Q: What does TM give for the (111) surface of cubic potassium hexafluorogermanate (14.2 Å film)?
A: The E_vac − E_VBM is 8.18 eV.

Task: estimate the PBEsol+DMFT result for a (0001) thin film of SnGa2Mn2 (about 15 Å thick (on the ordered crystal's own axes), with Pb for the outermost Ga).
Answer: maximum PM-phase persistent d-shell moment 2.896 Bohr magnetons and instantaneous d-shell moment (maximum over sites) 3.194 Bohr magnetons

Q: What does HSE06 give for the (101) surface of Al2BaTe4 [P4/nbm] (10.5 Å film) (remark: doubtful: the cells may differ in a second way, such as a distortion that only some of them made, so their differences needn't come from the stated change)?
A: The E_vac − E_VBM is 5.75 eV.

Task: estimate the optB86b-vdW result for Sc2MgO [R3m] (remark: doubtful: it includes the strain energy of another functional's geometry).
Answer: E_form -1.57 eV atom⁻¹

Q: What does r2SCAN+rVV10+SOC give for indium replacing germanium (In_Ge) in Rh6CaGe3Sb [P-6m2] (1 in 9)?
A: The DOS near EF (about ±0.4 eV) is 0.401 states/eV per atom.

Task: estimate the r2SCAN result for a neutral magnesium-on-zirconium antisite defect (Mg_Zr) (next to 12 Zr) in Zr3Mg [P4/mmm] (36-atom cell).
Answer: DOS near EF (about ±0.4 eV) 0.968 states/eV per atom

Task: estimate the HSE06 result for phosphorus replacing nitrogen (P_N) (next to 4 Ga) in ordered In0.6Ga0.4N [I-4m2] (1 in 25).
Answer: substitutional energy 0.98 eV

Q: What does r2SCAN+rVV10 give for a neutral zinc vacancy defect (Vac_Zn) in ZnCd3Se3Te [Pmm2] (32-atom cell, from the pure elements) (remark: doubtful: it includes the strain energy of another functional's geometry)?
A: The E_f is 3.07 eV.